PBE predicts that Mn₂PdPtNi₄ (space group Pmm2) has a magnetic moment of 1.2 μ_B/atom.